First-principles data

rev-vdW-DF2 run on layer of atomically adsorbed carbon on the (110) face of tetragonal MoSi2 terminated by molybdenum and silicon, A = 1.25 nm² (remark: the surface itself rearranges; lies above a mixture of thinner and denser layers in rev-vdW-DF2) finished: Φ(θ = 5.6 nm⁻²) = 5.43 eV, mean Bader charge per adsorbate at 5.6 per nm² = -1.99 e